Crystal	Space group	Case	Theory	Result
rutile tin dioxide	-	-3% biaxial strain in the (001) plane, other dimensions held	DFT (PBE)	energy relative to the unstrained structure 28.70 meV per atom; average in-plane stress (tensile positive) -12.62 GPa
antifluorite Rb2Se	Fm-3m	at 2 GPa	PBE+D3	electron effective mass 0.31 m_0